Simulation summary

* SiOCH, modeled as methylated amorphous SiO₂ with 2.8 Si-CH₃ and 1.4 OH per nm², butyltrihydroxysilane adsorbed, supercell area of 1.45 nm²: transition-state theory on HSE06-D3(BJ)//r²SCAN+rVV10 (remark: not checked against measurements; one patch of a glass that a learned potential made; the slab may have a lower form) kB T² d ln k_des/dT for molecular desorption at 250 °C 1.12 eV, 150 °C rate constant for desorption as the intact molecule, as log10(k/s⁻¹) 6.4, 250 °C rate constant for desorption as the intact molecule, as log10(k/s⁻¹) 9.0, 350 °C rate constant for desorption as the intact molecule, as log10(k/s⁻¹) 10.7, 450 °C rate constant for desorption as the intact molecule, as log10(k/s⁻¹) 11.9
* amorphous Al2O3 with 7.2 OH per nm², dicarbonyl(methylcyclopentadienyl)(nitrosyl)molybdenum adsorbed on a full inhibitor layer of acetylacetone (enol) (bound by Hacac + OH* → C5H7O2* + H2O; 3.6 per nm²), 1.11 nm² cell: transition-state theory on HSE06-D3(BJ)//r²SCAN+rVV10 (remark: not checked against measurements; one patch of a glass that a learned potential made; the slab has a lower form; with estimated vibrations) kB T² d ln k_des/dT for molecular desorption at 250 °C 0.54 eV, 150 °C rate constant for desorption as the intact molecule, as log10(k/s⁻¹) 11.4, 250 °C rate constant for desorption as the intact molecule, as log10(k/s⁻¹) 12.7
* bare Co(0001), MoCl5 adsorbed on a full inhibitor layer of (dimethylamino)trimethylsilane (bound by SiMe3(NMe2) → SiC5H14N* + ½ H2; 2.0 per nm²), less one molecule per cell,, 1.47 nm² cell: transition-state theory on rev-vdW-DF2//r²SCAN+rVV10 (remark: not checked against measurements; with estimated vibrations) kB T² d ln k_des/dT for molecular desorption at 400 °C 4.47 eV, 250 °C rate constant for desorption as the intact molecule, as log10(k/s⁻¹) -25.2, 400 °C rate constant for desorption as the intact molecule, as log10(k/s⁻¹) -15.5, 550 °C rate constant for desorption as the intact molecule, as log10(k/s⁻¹) -9.5
* a-Si₃N₄ slab terminated by NH₂ (4.3 nm⁻²) and NH (4.3 nm⁻²), (dimethylamino)trimethylsilane adsorbed, supercell area of 1.16 nm²: transition-state theory on r²SCAN+rVV10 (remark: not checked against measurements; one patch of a glass that a learned potential made; the slab has a lower form) kB T² d ln k_des/dT for molecular desorption at 250 °C 0.60 eV, log10 A (s⁻¹), molecular desorption, 250 °C 17.7, 150 °C rate constant for desorption as the intact molecule, as log10(k/s⁻¹) 10.6, 250 °C rate constant for desorption as the intact molecule, as log10(k/s⁻¹) 12.0, 350 °C rate constant for desorption as the intact molecule, as log10(k/s⁻¹) 12.9
* bare (111) face of platinum, HfCl4 adsorbed on a full inhibitor layer of acetylacetone (enol) (bound by Hacac → C5H7O2* + ½ H2; 2.4 per nm²), supercell area of 1.67 nm²: transition-state theory on optB88-vdW//r²SCAN+rVV10 (remark: not checked against measurements; with estimated vibrations) kB T² d ln k_des/dT for molecular desorption at 250 °C 0.93 eV, 150 °C rate constant for desorption as the intact molecule, as log10(k/s⁻¹) 6.0, 250 °C rate constant for desorption as the intact molecule, as log10(k/s⁻¹) 8.2, 350 °C rate constant for desorption as the intact molecule, as log10(k/s⁻¹) 9.6
* hydroxylated monoclinic ZrO2(-111), with 4.5 bridging OH per nm², tricarbonyl(1,3-cyclohexadiene)ruthenium adsorbed, 1.33 nm² cell: transition-state theory on r²SCAN+rVV10 (remark: not checked against measurements) kB T² d ln k_des/dT for molecular desorption at 250 °C 0.78 eV, log10 A (s⁻¹), molecular desorption, 250 °C 18.3, 150 °C rate constant for desorption as the intact molecule, as log10(k/s⁻¹) 9.0, 250 °C rate constant for desorption as the intact molecule, as log10(k/s⁻¹) 10.8, 350 °C rate constant for desorption as the intact molecule, as log10(k/s⁻¹) 12.0, 450 °C rate constant for desorption as the intact molecule, as log10(k/s⁻¹) 12.8
* bare (110) face of molybdenum, MoCl5 adsorbed on a full inhibitor layer of pyrrole (bound by pyrrole → C4H4N* + ½ H2; 4.6 per nm²), less one molecule per cell,, supercell area of 1.54 nm²: transition-state theory on optB88-vdW//r²SCAN+rVV10 (remark: not checked against measurements; the inhibitors move aside, over an unknown barrier; with estimated vibrations) kB T² d ln k_des/dT for molecular desorption at 400 °C 2.94 eV, 250 °C rate constant for desorption as the intact molecule, as log10(k/s⁻¹) -10.3, 400 °C rate constant for desorption as the intact molecule, as log10(k/s⁻¹) -3.9, 550 °C rate constant for desorption as the intact molecule, as log10(k/s⁻¹) 0.1
* OH-covered wurtzite CoO(0001) (5.7 bridging OH/nm²) as a model for the native oxide on Co, butylphosphonic acid adsorbed, supercell area of 1.40 nm²: transition-state theory on rev-vdW-DF2//r²SCAN+rVV10 (remark: not checked against measurements; this method nearly closes the oxide's gap) kB T² d ln k_des/dT for molecular desorption at 250 °C 1.75 eV, 150 °C rate constant for desorption as the intact molecule, as log10(k/s⁻¹) 0.0, 250 °C rate constant for desorption as the intact molecule, as log10(k/s⁻¹) 4.0, 350 °C rate constant for desorption as the intact molecule, as log10(k/s⁻¹) 6.7, 450 °C rate constant for desorption as the intact molecule, as log10(k/s⁻¹) 8.7
* amorphous WO₃ slab with a surface OH density of 4.1 per nm², modeling the native oxide on tungsten, bis(cyclopentadienyl)dihydridomolybdenum adsorbed, supercell area of 1.46 nm²: transition-state theory on r²SCAN+rVV10 (remark: not checked against measurements; one patch of a glass that a learned potential made) kB T² d ln k_des/dT for molecular desorption at 250 °C 1.21 eV, log10 A (s⁻¹), molecular desorption, 250 °C 17.6, 150 °C rate constant for desorption as the intact molecule, as log10(k/s⁻¹) 3.1, 250 °C rate constant for desorption as the intact molecule, as log10(k/s⁻¹) 5.9, 350 °C rate constant for desorption as the intact molecule, as log10(k/s⁻¹) 7.8, 450 °C rate constant for desorption as the intact molecule, as log10(k/s⁻¹) 9.1
* Cu₂O(100) with bridging OH at an areal density of 5.6/nm², standing in for copper's native oxide, tetrakis(dimethylamido)hafnium adsorbed on a full inhibitor layer of bis(dimethylamino)dimethylsilane (bound by SiMe2(NMe2)2 + H* → SiC4H12N* + C2H7N; 1.4 per nm²), supercell area of 1.43 nm²: transition-state theory on HSE06-D3(BJ)//r²SCAN+rVV10 (remark: not checked against measurements; with estimated vibrations) kB T² d ln k_des/dT for molecular desorption at 250 °C 0.89 eV, 150 °C rate constant for desorption as the intact molecule, as log10(k/s⁻¹) 8.4, 250 °C rate constant for desorption as the intact molecule, as log10(k/s⁻¹) 10.5, 350 °C rate constant for desorption as the intact molecule, as log10(k/s⁻¹) 11.9
* bare (0001) face of ruthenium, RuO4 adsorbed on a full inhibitor layer of butylamine (bound by BuNH2 → C4H10N* + ½ H2; 2.5 per nm²), supercell area of 1.57 nm²: transition-state theory on optB88-vdW//r²SCAN+rVV10 (remark: not checked against measurements; with estimated vibrations) kB T² d ln k_des/dT for molecular desorption at 250 °C 4.57 eV, 150 °C rate constant for desorption as the intact molecule, as log10(k/s⁻¹) -36.7, 250 °C rate constant for desorption as the intact molecule, as log10(k/s⁻¹) -26.3, 350 °C rate constant for desorption as the intact molecule, as log10(k/s⁻¹) -19.2
* bare (110) face of tungsten, methoxo(methyl)bis(methylcyclopentadienyl)hafnium adsorbed on a full inhibitor layer of trimethoxy(propyl)silane (bound by Si(nPr)(OMe)3 → SiC5H13O2* + CH2O* + ½ H2; 2.0 per nm²), less one molecule per cell,, supercell area of 1.48 nm²: transition-state theory on optB88-vdW//r²SCAN+rVV10 (remark: not checked against measurements; the reference layer relaxed to a lower form; with estimated vibrations) kB T² d ln k_des/dT for molecular desorption at 250 °C 1.78 eV, 150 °C rate constant for desorption as the intact molecule, as log10(k/s⁻¹) 0.9, 250 °C rate constant for desorption as the intact molecule, as log10(k/s⁻¹) 5.0, 350 °C rate constant for desorption as the intact molecule, as log10(k/s⁻¹) 7.7
* AlN(0001), with NH2 on three in four of the top Al atoms and NH3 on the rest, bis(tert-butylimido)bis(dimethylamido)molybdenum adsorbed, 1.00 nm² cell: transition-state theory on optB88-vdW//r²SCAN+rVV10 (remark: not checked against measurements; crowded by its periodic images; the polar slab has an unscreened field) kB T² d ln k_des/dT for molecular desorption at 250 °C 1.18 eV, 150 °C rate constant for desorption as the intact molecule, as log10(k/s⁻¹) 4.8, 250 °C rate constant for desorption as the intact molecule, as log10(k/s⁻¹) 7.5, 350 °C rate constant for desorption as the intact molecule, as log10(k/s⁻¹) 9.3, 450 °C rate constant for desorption as the intact molecule, as log10(k/s⁻¹) 10.6
* bare (111) face of copper, bis(ethylcyclopentadienyl)ruthenium adsorbed on a full inhibitor layer of CF3COOH (bound by CF3COOH → C2O2F3* + ½ H2; 6.1 per nm²), supercell area of 1.48 nm²: transition-state theory on r²SCAN+rVV10 (remark: not checked against measurements; the adsorbed precursor is ionized, so this holds only at about one per cell; with estimated vibrations) kB T² d ln k_des/dT for molecular desorption at 250 °C 0.81 eV, log10 A (s⁻¹), molecular desorption, 250 °C 18.2, 150 °C rate constant for desorption as the intact molecule, as log10(k/s⁻¹) 8.6, 250 °C rate constant for desorption as the intact molecule, as log10(k/s⁻¹) 10.5, 350 °C rate constant for desorption as the intact molecule, as log10(k/s⁻¹) 11.7
* bare TiN(100) surface, bis(cyclopentadienyl)ruthenium adsorbed on a full inhibitor layer of trimethoxy(propyl)silane (bound by Si(nPr)(OMe)3 → SiC5H13O2* + CH3O*; 1.7 per nm²), less one molecule per cell,, supercell area of 1.78 nm²: transition-state theory on rev-vdW-DF2//r²SCAN+rVV10 (remark: not checked against measurements; with estimated vibrations) kB T² d ln k_des/dT for molecular desorption at 250 °C 0.63 eV, 150 °C rate constant for desorption as the intact molecule, as log10(k/s⁻¹) 8.7, 250 °C rate constant for desorption as the intact molecule, as log10(k/s⁻¹) 10.2, 350 °C rate constant for desorption as the intact molecule, as log10(k/s⁻¹) 11.1
* a-Ta₂O₅ (4.7 OH/nm²), tetrakis(dimethylamido)hafnium adsorbed on a full inhibitor layer of aniline (bound by aniline + OH* → C6H6N* + H2O; 3.9 per nm²), less one molecule per cell,, supercell area of 1.27 nm²: transition-state theory on HSE06-D3(BJ)//r²SCAN+rVV10 (remark: not checked against measurements; one patch of a glass that a learned potential made; the slab has a lower form; with estimated vibrations) kB T² d ln k_des/dT for molecular desorption at 250 °C 0.70 eV, 150 °C rate constant for desorption as the intact molecule, as log10(k/s⁻¹) 10.7, 250 °C rate constant for desorption as the intact molecule, as log10(k/s⁻¹) 12.3
* a-HfO₂ (6.7 OH/nm²), tricarbonyl(trimethylenemethane)ruthenium adsorbed on a full inhibitor layer of butylphosphonic acid (bound by BuPO3H2 + OH* → PC4H10O3* + H2O; 3.3 per nm²), less one molecule per cell,, supercell area of 1.19 nm²: transition-state theory on ωB97M-V//r²SCAN+rVV10 (remark: not checked against measurements; one patch of a glass that a learned potential made; with estimated vibrations) kB T² d ln k_des/dT for molecular desorption at 250 °C 0.76 eV, 150 °C rate constant for desorption as the intact molecule, as log10(k/s⁻¹) 8.4, 250 °C rate constant for desorption as the intact molecule, as log10(k/s⁻¹) 10.2, 350 °C rate constant for desorption as the intact molecule, as log10(k/s⁻¹) 11.4
* disordered RuO2 layer on Ru(0001), with 3.8 OH per nm² (a model of ruthenium's native oxide), tetrakis(dimethylamido)hafnium adsorbed on a full inhibitor layer of aniline (bound by aniline + OH* → C6H6N* + H2O; 3.8 per nm²), less one molecule per cell,, 1.57 nm² cell: transition-state theory on rev-vdW-DF2//r²SCAN+rVV10 (remark: not checked against measurements; its electronic state is in doubt; one patch of a glass that a learned potential made; with estimated vibrations) kB T² d ln k_des/dT for molecular desorption at 250 °C 0.70 eV, 150 °C rate constant for desorption as the intact molecule, as log10(k/s⁻¹) 10.7, 250 °C rate constant for desorption as the intact molecule, as log10(k/s⁻¹) 12.3
* a-TiO₂ (4.1 OH/nm²), tricarbonyl(trimethylenemethane)ruthenium adsorbed on a full inhibitor layer of 3-hexyne (bound by hexyne + H* → C6H11*; 2.7 per nm²), less one molecule per cell,, supercell area of 1.46 nm²: transition-state theory on r²SCAN+rVV10 (remark: not checked against measurements; one patch of a glass that a learned potential made; with estimated vibrations) kB T² d ln k_des/dT for molecular desorption at 250 °C 0.60 eV, log10 A (s⁻¹), molecular desorption, 250 °C 17.6, 150 °C rate constant for desorption as the intact molecule, as log10(k/s⁻¹) 10.3, 250 °C rate constant for desorption as the intact molecule, as log10(k/s⁻¹) 11.7, 350 °C rate constant for desorption as the intact molecule, as log10(k/s⁻¹) 12.7